{"compound": "Li2CrVO4", "space_group": "P2/m, No. 10", "method": "r2SCAN+U", "electron effective mass mn* (density of states) [m_e]": 2.1, "CB effective density of states at 300 K [cm⁻³]": 7.7e+19, "energy offset of the next same-spin conduction band [eV]": 1.58, "E_CBM(opposite spin) − E_CBM [eV]": 0.95, "mh* [m_e]": 3.0, "density of states effective mass of holes [m_e]": 2.3}
{"compound": "C7H16N2O4", "space_group": "P21, No. 4", "method": "r2SCAN+rVV10", "electron effective mass mn* (density of states) [m_e]": 4.4, "CB effective density of states at 300 K [cm⁻³]": 2.3e+20, "CB1–CB2 separation [eV]": 0.10, "mh* [m_e]": 14, "density of states effective mass of holes [m_e]": 9.5, "effective density of states in the valence band at 300 K [cm⁻³]": 7.4e+20}
{"compound": "NiCo3O8", "space_group": "R-3m, No. 166", "method": "r2SCAN+U+rVV10", "electron effective mass mn* (density of states) [m_e]": 5.0, "CB effective density of states at 300 K [cm⁻³]": 2.8e+20, "energy offset of the next same-spin conduction band [eV]": 0.06, "mh* [m_e]": 2.3, "density of states effective mass of holes [m_e]": 6.5, "effective density of states in the valence band at 300 K [cm⁻³]": 4.2e+20}
{"compound": "C17H18FeO", "space_group": "P1, No. 1", "method": "r2SCAN+rVV10", "electron effective mass mn* (density of states) [m_e]": 9.7, "CB effective density of states at 300 K [cm⁻³]": 7.6e+20, "CB1–CB2 separation [eV]": 0.29, "density of states effective mass of holes [m_e]": 25, "effective density of states in the valence band at 300 K [cm⁻³]": 3.1e+21, "valence-band separation Ev1 − Ev2 [eV]": 0.01}
{"compound": "C9H12N4O4S", "space_group": "P-1, No. 2", "method": "r2SCAN+rVV10", "electron effective mass mn* (density of states) [m_e]": 8.3, "CB effective density of states at 300 K [cm⁻³]": 6e+20, "CB1–CB2 separation [eV]": 0.09, "mh* [m_e]": 11, "density of states effective mass of holes [m_e]": 12, "effective density of states in the valence band at 300 K [cm⁻³]": 1e+21}
{"compound": "K2W(O2)4", "space_group": "R-3c, No. 167", "method": "r2SCAN", "electron effective mass mn* (density of states) [m_e]": 19, "CB effective density of states at 300 K [cm⁻³]": 2.1e+21, "CB1–CB2 separation [eV]": 0.00, "density of states effective mass of holes [m_e]": 29, "effective density of states in the valence band at 300 K [cm⁻³]": 4e+21, "valence-band separation Ev1 − Ev2 [eV]": 0.00}
{"compound": "CaCoF5", "space_group": "P21/c, No. 14", "method": "r2SCAN+U", "electron effective mass mn* (density of states) [m_e]": 31, "CB effective density of states at 300 K [cm⁻³]": 4.2e+21, "energy offset of the next same-spin conduction band [eV]": 0.00, "mh* [m_e]": 30, "density of states effective mass of holes [m_e]": 18, "effective density of states in the valence band at 300 K [cm⁻³]": 1.9e+21}
{"compound": "Li3RaP2", "space_group": "C2/m, No. 12", "method": "r2SCAN", "electron effective mass mn* (density of states) [m_e]": 1.6, "CB effective density of states at 300 K [cm⁻³]": 4.9e+19, "CB1–CB2 separation [eV]": 0.84, "mh* [m_e]": 0.81, "density of states effective mass of holes [m_e]": 1.8, "effective density of states in the valence band at 300 K [cm⁻³]": 5.8e+19}